According to HSE06 band edges on the r2SCAN+rVV10 line-up, a slab of hexagonal wurtzite Al0.86Sc0.14N(0001) in contact on both sides with the W-terminated surface of short-circuited WN(0001) electrodes (8 cation layers thick, ordered alloy with zigzag minority-cation chains, NiAs-type WN strained to match the film, abrupt interfaces, single domain) (remark: this method missed its lab check) has an electron SBH at the interface on the tail side of the polarization vector of 1.69 eV, an n-type SBH (polarization into the interface) of 2.44 eV, a hole Schottky barrier height with polarization pointing away from the interface of 3.18 eV and a hole Schottky barrier height with polarization pointing toward the interface of 2.42 eV. According to r2SCAN-D4//ωB97X-D3(BJ), the reactant complex of the gas-phase protolysis MoO2I2 + H2O2 → MoO2(OOH)I + HI (singlet) (remark: not checked against measurements) has an enthalpy relative to the separated reactants at 298 K of -34.2 kJ mol⁻¹. According to PBEsol on HSE06 geometries, the Cl_O–F_O complex in alpha-aluminum(III) oxide (charge +1, spin 1/2, about C1 symmetry, nucleus: O with 4 Al at 1.87 to 1.99 Å, 3.9 Å from the atom with the most spin) (remark: this charge is never the stable one; the sign means little, as η is near 1) has a ¹⁷O NQCC of 2.47 MHz. According to HSE06-D3(BJ)//r2SCAN+rVV10, the reaction Al(CH3)2* → AlCH3* + CH3* (decomposition of an adsorbed fragment; the group's CH3 moves to a surface Si atom that is three or more bonds from its site, and its Al atom bonds to a surface Si atom that is two bonds from its site) at the two atoms of one dimer (Si-Al(CH3)2 and Si-CH3) on otherwise clean silicon (001)-(2×1) surface (surface supercell of 2.36 nm²) (remark: r2SCAN+rVV10 missed its lab check on barriers; a state with two lone dangling bonds may have a lower, spin-polarized form; the reference surface relaxed to a lower form) has a reaction barrier of 0.24 eV and an activation energy of the reverse reaction of 1.18 eV. According to r2SCAN+rVV10, the removal of one surface atom as Ru(g) on initially unpassivated ruthenium (10-10) surface with hydrogen adsorbed to an areal density of 6.5 atoms/nm² (cell area 0.92 nm²) (remark: not checked against measurements; an upper bound; its electronic state is in doubt; r2SCAN+rVV10's magnetism here may be an artefact) has a removal energy at the easiest site found, with any ligands taken from the surface of 7.89 eV. According to LAK on r2SCAN geometries, an O atom (bonded to 2 In and 2 Zn; 3.69 Å from the defect) at an O vacancy holding one H (charge +1; as H on metal; the missing O was bonded to 3 In and 1 Zn; nearest metals In at 2.1 Å, Zn at 2.4 Å, In at 2.6 Å, In at 2.7 Å and In at 3.0 Å) in a-InZnO (In:Zn = 2:1) (remark: such values missed their lab check; a learned potential made the glass; includes a lasting rearrangement of the glass; the sign means little, as η is near 1) has a C_Q (e²qQ/h) of ¹⁷O of 2.87 MHz. At the HSE06 level, Ga on As's site next to Te on As's site in zinc-blende GaAs [F-43m] (in its lowest form at each charge) shows a minimum principal component of the elastic dipole tensor, charge state -1, Fermi level at the valence band maximum (positive for expansion) of 7.9 eV, an intermediate principal value of the force dipole tensor (elastic dipole, positive for dilation of the crystal) in the -1 charge state, EF at the valence band top of 8.3 eV and an elastic dipole tensor, max. principal value (q = -1, EF at VBM, > 0 for expansion) of 8.4 eV. According to HSE06, an O vacancy near the interface of HfO2/SiO2 on Si(001) (model 2) (a-SiO2, 0.6 Å from interface 3, the 2nd SiO2/HfO2 interface, 1 Hf + 1 Si nearest neighbours) (remark: one site in one model; this method missed its lab check) has an isotropic 29Si hyperfine parameter at the most spin-polarized atom in charge state +1 of -705.4 MHz. At the ωB97M-V//ωB97X-D3(BJ) level, the gas-phase reaction MoCp2 + SiH3NHSiH3 → MoH(N(SiH3)2)Cp2 (second reactant: a molecular model of an imide bridge; surface modeled: silicon nitride) (remark: not checked against measurements) shows a heat of reaction ΔH at 298 K of -97.9 kJ mol⁻¹, a ΔrG(100 °C, 1 bar) of -16.7 kJ mol⁻¹, a ΔrG(200 °C, 1 bar) of 4.2 kJ mol⁻¹, a ΔrG(300 °C, 1 bar) of 24.8 kJ mol⁻¹ and a ΔrG(400 °C, 1 bar) of 45.2 kJ mol⁻¹. At the HSE06 level, the Ni_Bi defect in α-dibismuth tritelluride shows a dNN(Ni–Te) at q = -1 of 2.75 Å, a displacement of Ni from the lattice site in charge state -1 of 0.19 Å, a dNN(Ni–Te) at q = -2 of 2.56 Å and a displacement of Ni from the lattice site in charge state -2 of 1.03 Å. According to r2SCAN+rVV10//rev-vdW-DF2, the reaction AlH3(N(CH3)3)* → AlH2(N(CH3)3)* + H* on Al-terminated Al3Ta(110) precovered with 3.6 N(CH3)2 per nm² (1.4 nm² cell) (remark: the same calculation in rev-vdW-DF2 missed its lab check on clean surfaces' barriers; an adsorbed state may be short-lived; the layer rearranges into a higher form than its reference, and a lower one may exist; only an estimate, as no saddle converged; the top lies below the separated reactants or products) has an intrinsic activation energy of the surface step, from the adsorbed reactant of -0.27 eV. At the HISS level, H_i in the interfacial region of Si2N2O on Si(001) (1.3 Å into Si from interface 2, 2 Si bonds at q = +1, 1 Si bonds at q = -1) (remark: one site in one model; a metastable level in HSE06; the same calculation in HSE06 missed its lab check) shows an Et − Ev (+1/0), Si of 1.02 eV and an Et − Ev (0/-1), Si of 0.98 eV. At the HSE06 level, the F_O–Ge_La complex in hexagonal lanthanum sesquioxide [P-3m1] (charge -1, spin 1/2, on the O site with 4 La at a mean 2.39 Å, about C1 symmetry, nucleus: O with 3 La at 2.25 to 2.34 Å, 2.65 Å from the atom with the most spin) (remark: this charge is never the stable one) shows a site-projected net spin of p character (PAW sphere) of 0.028 electrons. At the RPBE//r2SCAN+rVV10 level, the reaction H2O(g) → O(surface) + H2(g) on initially unpassivated silver (111) surface with oxygen adsorbed to an areal density of 10.4 atoms/nm² (cell area 0.86 nm²) (remark: r2SCAN+rVV10 missed its lab check; a rebuilt layer, which a real surface needn't reach) shows an average reaction energy from zero to this coverage of 2.32 eV. At the PBEsol on HSE06 geometries level, the N_O–V_In complex in indium gallium zinc oxide [P2/m] (Ga and Zn ordered in rows, charge -1, spin 1/2, on the In site with 6 O at a mean 2.19 Å and the O site with 1 Ga and 3 In at a mean 2.15 Å, about C1 symmetry, nucleus: O with 1 N at 1.35 Å, 1 Zn at 2.10 Å and 1 In at 2.31 Å, part of the defect, 1.35 Å from the atom with the most spin) (remark: this charge is never the stable one) shows a ¹⁷O Fermi contact term of -17.3 MHz, a uniaxial hyperfine constant b of the oxygen-17 nucleus (A∥ = a + 2b) of -46.1 MHz, a ¹⁷O NQCC of -10.5 MHz and a Voronoi spin population of the atom of 0.275 electrons. At the HSE06 level, HfO2:Y,V (9.38 and 9.38 cat%, respectively) in the monoclinic P21/c phase (zero external stress, random alloy modelled by one Hf26Y3V3O64 SQS) (remark: not checked against measurements) shows a calculated energy gap (counting any defect levels) of 3.58 eV. At the RPBE on r2SCAN geometries level, Na in solid solution in tantalum(III) nitride [P-62m] (element-rich limits at μi = μi(pure element) or where a vacancy formation energy reaches zero, other compounds neglected) (remark: not checked against measurements; may not be converged with the cell's size; this route is in doubt) shows an equilibrium Ea for interstitial diffusion from the ground-state site, Ta-rich of 9.10 eV and an equilibrium Ea for interstitial diffusion from the ground-state site, N-rich of 11.06 eV. At the harmonic transition-state theory on optB88-vdW//rev-vdW-DF2 level, the elementary step Al(CH3)2Cl* → Al(CH3)2* + Cl* on Al3Sc(111) (Al/Sc termination, Sc precoverage 10.3 nm⁻²) (A = 1.16 nm²) (remark: the same calculation in rev-vdW-DF2 missed its lab check on clean surfaces' barriers; no saddle was found on the path; may be too fast, as any rise to the separated fragments isn't counted) shows a log₁₀ of the surface reaction probability per collision from the gas phase at 300 °C of 0.0. According to PW6B95-D3(BJ)//ωB97X-D3(BJ), the gas-phase insertion pathway from WF6 + SiHCl to W(SiHClF)F5 (remark: the same calculation in ωB97M-V missed its lab check on activation energies) has a ΔH‡(298 K) relative to separated reactants on the singlet surface of 17.2 kJ mol⁻¹. At the binary-encounter-Bethe (BEB) theory on G0W0 levels//ωB97X-D3(BJ) level, gaseous Si(CH2SiMe3)Cl3 (name: trichloro(trimethylsilylmethyl)silane) (remark: not checked against measurements) shows a σ_ion (total, electron impact, 100 eV) of 27.3 Å², a σ_ion (total, electron impact, 200 eV) of 21.0 Å², a σ_ion (total, electron impact, 500 eV) of 12.0 Å² and a σ_ion (total, electron impact, 1000 eV) of 7.18 Å². According to RPBE + defect scattering theory, the rearranged defect that started as H on the Al site in nickel monoaluminide [Pm-3m] (remark: not checked against measurements; a host atom left its site as it relaxed; another form has nearly the same energy) has a dρ_0/dc (c → 0) of 8.07 μΩ cm per at.%. According to r2SCAN+rVV10, initially bare Au(111), after adsorbing 13.7 Cl per nm² (0.87 nm² cell) (remark: a rebuilt layer, which a real surface needn't reach) has a mean net atomic charge (Bader) before modification, surface Au that gains 1 added Cl neighbours of -0.03 e, a mean net atomic charge (Bader) after modification, surface Au with 1 added Cl neighbours of 0.16 e, a pre-modification average Au–Au back-bond distance (bonds that remain unbroken) at surface Au sites that bind 1 added Cl of 2.906 Å and a post-modification average Au–Au back-bond distance (unbroken bonds) at surface Au sites with 1 added Cl of 2.882 Å. At the PBEsol ΔSCF on r2SCAN+rVV10 geometries level, an N atom (bonded to 2 C and Ti) of intact adsorbed Ti(NMe2)4 on bare W(110) slab (coverage 0.88 × 10¹⁴ cm⁻²) (remark: not checked against measurements; at best metastable, as a reacted form is lower; the hole is probably overscreened in this small cell; a charge-transfer final state, so the main line may lie higher) shows a N 1s BE shift vs. N bonded to 2 C and Ti in Ti(NMe2)4(g) (adsorbate-free surface WF added) of 0.02 eV. According to PBEsol on r2SCAN geometries, Mn in solid solution in dinickel silicide [Pnma] (element-rich limits at μi = μi(pure element) or where a vacancy formation energy reaches zero, other compounds neglected) (remark: the same calculation in r2SCAN missed its lab check) has an equilibrium activation energy for diffusion by the Ni vacancy mechanism, relative to its most stable site (Ni-rich limit) of 3.35 eV and an equilibrium activation energy Q for diffusion via Ni vacancies in the Si-rich limit, measured from its lowest-energy site of 1.56 eV.